Simulation summary

1. bare Ir(111), surface Ir atom (bonded to 9 Ir, and to N of the adsorbate; 0.1 Å above the adsorbate-free surface's top heavy atom) beside intact adsorbed pyridine, coverage 0.98 per nm²: r2SCAN ΔSCF on r2SCAN+rVV10 geometries (remark: its lab check passed, but had no case like this) core-level Ir 4f7/2 binding energy (from the Fermi level, calibrated to one measured line) 60.50 eV, core-level Ir 4f7/2 binding-energy shift (relative to the substrate's own line) -0.31 eV, initial-state part of the Ir 4f7/2 shift (relative to the substrate's own line) -0.36 eV, final-state (screening) part of the Ir 4f7/2 shift (relative to the substrate's own line) 0.05 eV
2. Ga adatom on a free-standing 1T-SnS₂ monolayer with a nearest-neighbour S divacancy across the layer, one vacancy in the top and one in the bottom face: RPBE on r2SCAN+rVV10 geometries (remark: the same calculation in r2SCAN+rVV10 missed its lab check; may not be converged) energy relative to the free atom (at the transition state for passing through) -0.63 eV, energy relative to an adatom on the pristine sheet (at the transition state for passing through) 1.22 eV
3. gaseous NiCl2(NHMe2)⁺, quartet, in loosely held pieces, cation of: dichloro(dimethylamine)nickel: ωB97M-V//ωB97X-D3(BJ) (remark: a ground state's spin is unsure) electronic energy of the doublet relative to the quartet 0.03 eV
4. AlMe2Cl adsorbed on bare NiSi(010), in the setting Pnma, whose b is the shortest axis, adsorbed without dissociation, 0.89/nm²: r2SCAN+rVV10 (remark: the thin slab distorts; the surface is metastable, as it has a lower form; at best metastable, as a reacted form is lower in r2SCAN+rVV10) net Bader charge on the adsorbate 0.05 e, work function change on adsorption -0.35 eV